Calculated properties

According to SevenNet-l3i5 (machine-learned potential), Ca$_3$Ta$_2$O$_3$Se$_4$ (space group P6$_3$) has an elastic tensor component C$_{44}$ of 18.75 GPa, a ν$_H$ of 0.343, an aggregate compressional wave velocity V$_P$ of 3.581 km s⁻¹, a S-wave velocity of the polycrystalline material of 1.751 km s⁻¹ and a θ$_D$ from elastic constants of 213.1 K.
At the PET-MAD-S 1.6 (machine-learned potential) level, In$_4$Ga$_2$P$_3$As$_3$ (space group P$\bar{4}$m2) shows an elastic tensor component C$_{44}$ of 43.01 GPa, a ν$_H$ of 0.277, a Vickers hardness H$_V$ from an empirical formula of 4.972 GPa, an aggregate compressional wave velocity V$_P$ of 4.601 km s⁻¹, a S-wave velocity of the polycrystalline material of 2.555 km s⁻¹ and a θ$_D$ from elastic constants of 289.2 K.
According to SevenNet-l3i5 (machine-learned potential), Rh$_5$Ni (space group P$\bar{3}$m1) has an elastic tensor component C$_{44}$ of 81.41 GPa, a ν$_H$ of 0.337, an aggregate compressional wave velocity V$_P$ of 5.738 km s⁻¹, a S-wave velocity of the polycrystalline material of 2.847 km s⁻¹ and a θ$_D$ from elastic constants of 396.1 K.
According to PET-OMat-S (machine-learned potential), Cr$_2$Cu$_5$Ni (space group I4/mmm) has an elastic tensor component C$_{44}$ of 73.25 GPa, a ν$_H$ of 0.347, an aggregate compressional wave velocity V$_P$ of 4.771 km s⁻¹, a S-wave velocity of the polycrystalline material of 2.310 km s⁻¹ and a θ$_D$ from elastic constants of 333.5 K.
According to PBEsol+U, Li$_2$MoSe$_4$ (space group Fd$\bar{3}$m) has an elastic tensor component C$_{44}$ of 11.44 GPa, a ν$_H$ of 0.312, an aggregate compressional wave velocity V$_P$ of 3.337 km s⁻¹, a S-wave velocity of the polycrystalline material of 1.745 km s⁻¹ and a θ$_D$ from elastic constants of 205.4 K.
At the SevenNet-l3i5 (machine-learned potential) level, Ta$_4$P$_5$ (space group I4/m) shows an elastic tensor component C$_{44}$ of 27.76 GPa, a ν$_H$ of 0.367, an aggregate compressional wave velocity V$_P$ of 4.321 km s⁻¹, a S-wave velocity of the polycrystalline material of 1.979 km s⁻¹ and a θ$_D$ from elastic constants of 255.7 K.
According to PBEsol, B6P3AsSb2 (space group P3m1) has an elastic tensor component C$_{44}$ of 105.2 GPa, a ν$_H$ of 0.168, a Vickers hardness H$_V$ from an empirical formula of 17.56 GPa, an aggregate compressional wave velocity V$_P$ of 7.863 km s⁻¹, a S-wave velocity of the polycrystalline material of 4.968 km s⁻¹ and a θ$_D$ from elastic constants of 675.5 K.
At the PET-OMat-S (machine-learned potential) level, Co$_5$Pd$_4$Ni (space group P3m1) shows an elastic tensor component C$_{44}$ of 58.63 GPa, a ν$_H$ of 0.323, an aggregate compressional wave velocity V$_P$ of 5.198 km s⁻¹, a S-wave velocity of the polycrystalline material of 2.660 km s⁻¹ and a θ$_D$ from elastic constants of 378.6 K.